Computed values

At the HSE06 on r²SCAN+rVV10 geometries level, a free-standing (001) film of 6 cation layers cut from monoclinic (P21/c) HfO2 (at +3% biaxial strain, bare) (remark: not checked against measurements) shows a γ_surf (mean of both faces, relative to the equally strained crystal) of 1.6 J m-2, an E − E_bulk(monoclinic P21/c, unstrained) of 536.2 meV per cation, a bulk energy change from the unstrained monoclinic (P21/c) phase to the parent crystal at the slab's strain of 82.6 meV per cation and a magnitude of the vacuum-level offset between the two faces of 0.00 eV.